DFT-PBE gives Zr2NbN3 in P-3m1 a cell length a of 3.213 Å, a lattice parameter c of 7.824 Å, a crystal density of 7.536 g cm⁻³, a mean nearest-neighbour distance of 2.258 Å and a shortest interatomic distance of 2.241 Å.

revTPSS predicts that AsP(112̄0) surface in R3m (9.1 Å thin film) has an ionization potential (IP) of 4.98 eV.